crystal & system & method & remark & result \\
\hline
vacuum-separated Hf$_{0.5}$Zr$_{0.5}$O$_{2}$ (111) slab containing 8 cation planes and constructed from the non-centrosymmetric orthorhombic structure (space group Pca2_1) & spontaneous polarization along c, Hf/Zr/Hf/Zr plane sequence, bare slab & LDA on r2SCAN+rVV10 geometries & not checked against measurements & parent-crystal ΔE vs. bulk monoclinic (P21/c) 43.3 meV per cation; vacuum level (VL) offset of the +P face with respect to the −P face -2.83 eV \\
a free-standing (101) film of 8 cation layers cut from polar orthorhombic (Pca21) HfO2 & polar axis c, with 5 H2O taken up on each face per 36 Å² cell & one-shot HSE06 on r2SCAN+rVV10 orbitals and geometries & not checked against measurements & parent-crystal ΔE vs. bulk monoclinic (P21/c) 71.9 meV per cation \\
a free-standing (011) film of 8 cation layers cut from polar orthorhombic (Pca21) ZrO2 & polar axis c, with 3 × (O replaced by 2 F) on each face per 38 Å² cell & PBEsol on r2SCAN+rVV10 geometries & not checked against measurements & parent-crystal ΔE vs. bulk monoclinic (P21/c) 52.3 meV per cation; vacuum level (VL) offset of the +P face with respect to the −P face -1.58 eV \\